Simulation summary

When copper magnesium tin selenide (Cu$_{2}$MgSnSe$_{4}$) [I$\bar{4}$2m] is calculated with r2SCAN meta-GGA, the formation energy per atom is -0.62 eV per atom. When BaCr(PO4)2 [C2/m] is calculated with r2SCAN+U, the formation energy per atom is -2.68 eV per atom. We ran r2SCAN meta-GGA on Mg$_{2}$Ir$_{5}$AlB$_{2}$ [P4/mbm] and found that its formation energy per atom is -0.67 eV per atom. When RuSi$_{2}$ [Cmce] is calculated with r2SCAN meta-GGA, the formation energy per atom is -0.56 eV per atom. In the lab, RuSi2 (phase not stated) shows a formation enthalpy of -16 kcal/mol, or -0.231 eV/atom (298 K). When Ca$_{4}$Bi$_{6}$O$_{13}$ [Amm2] is calculated with HSE06 hybrid DFT, the formation energy per atom is -1.80 eV per atom. We ran r2SCAN meta-GGA on TiIrZn$_{2}$ [I4/mmm] and found that its formation energy per atom is -0.42 eV per atom. When Ti$_{4}$N$_{3}$S [P6$_{3}$/mmc] (spin polarization neglected) is calculated with r2SCAN meta-GGA, the formation energy per atom is -1.82 eV per atom. We ran r2SCAN meta-GGA on Hf$_{7}$OsO$_{16}$ [Fm$\bar{3}$m] and found that its formation energy per atom is -3.33 eV per atom. We ran HSE06 hybrid DFT on AgCd2InS4 [I-42m] and found that its formation energy per atom is -0.67 eV per atom. We ran r2SCAN+rVV10 on Ta$_{5}$Re$_{3}$ [P4/mmm] and found that its formation energy per atom is -0.44 eV per atom. We ran vdW-DF-cx on Bi2GeTe4 [R-3m] and found that its formation energy per atom is -0.18 eV per atom. Experiment gives Bi2GeTe4 (R-3m) a formation enthalpy of -114 kJ/mol, or -0.169 eV/atom. We ran HSEsol on BiIn$_{15}$Te$_{8}$Se$_{16}$ [Cm] and found that its formation energy per atom is -0.52 eV per atom. When TiAsH [P$\bar{6}$m2] is calculated with r2SCAN+rVV10, the formation energy per atom is -0.81 eV per atom. When AlB2-type DyGa$_{2}$ is calculated with r2SCAN meta-GGA, the formation energy per atom is -0.77 eV per atom. When MgCuAl [Imma] is calculated with r2SCAN meta-GGA, the formation energy per atom is -0.21 eV per atom. We ran r2SCAN+rVV10 on CaIn [Pm$\bar{3}$m] and found that its formation energy per atom is -0.58 eV per atom. When Cu$_{5}$GeO$_{4}$ [P2$_{1}$/c] is calculated with HSE06 hybrid DFT, the formation energy per atom is -0.65 eV per atom. We ran r2SCAN meta-GGA on MgRh$_{7}$ [Fm$\bar{3}$m] and found that its formation energy per atom is -0.15 eV per atom. We ran r2SCAN meta-GGA on ScMoO$_{4}$ [Pbcn] and found that its formation energy per atom is -2.82 eV per atom. We ran r2SCAN meta-GGA on AgSi$_{26}$C$_{27}$ [F$\bar{4}$3m] and found that its formation energy per atom is -0.17 eV per atom. When K$_{3}$Au$_{4}$ [Immm] is calculated with r2SCAN meta-GGA, the formation energy per atom is -0.31 eV per atom. We ran r2SCAN meta-GGA on Ba3FeNb2O9 [P-3m1] and found that its formation energy per atom is -2.98 eV per atom. When La4Pt2Bi [I-42d] is calculated with r2SCAN meta-GGA, the formation energy per atom is -1.05 eV per atom. We ran r2SCAN meta-GGA on Sr$_{2}$Pd$_{3}$Sb$_{2}$As [Immm] and found that its formation energy per atom is -0.92 eV per atom.